Simulation summary

Task: estimate the SCAN result for NbVO4 (I-4m2, tetragonal) (remark: doubtful: it includes the strain energy of another functional's geometry).
Answer: total energy with respect to the Pc structure 37.58 meV/atom

Q: What does DFT (PBE) give for ZrHfO4 (P21/c, monoclinic)?
A: The total energy with respect to the Pc structure is 36.06 meV/atom.